First-principles data

rVV10 predicts that monoclinic C6Br6 (space group P21/c, No. 14) ((100) plane strained biaxially by -0.75%) has a conduction-band effective mass of 0.55 m₀.

DFT-PBEsol gives Ge6SiO8 (space group F-43m) a conduction-band effective mass of 0.56 m₀.

DFT-r2SCAN gives SnSc2Se2Te2 (space group Imm2) a conduction-band effective mass of 0.52 m₀.

GLLB-SC predicts that triclinic C4H5N3O2 (space group P1, No. 1) (remark: doubtful) has a conduction-band effective mass of 4.62 m₀.

DFT-r2SCAN gives cubic CuBGe4N4 (space group P-43m, No. 215) a conduction-band effective mass of 0.45 m₀.

HISS predicts that monoclinic CH7P7O4 (space group Pc, No. 7) ((100) plane strained biaxially by +1%) has a conduction-band effective mass of 2.39 m₀.

GLLB-SC predicts that orthorhombic Li8SnPbO8 (space group Amm2, No. 38) has a conduction-band effective mass of 0.71 m₀.

DFT-PBEsol gives tetragonal CaHfPb2O6 (space group P4mm, No. 99) a conduction-band effective mass of 0.28 m₀.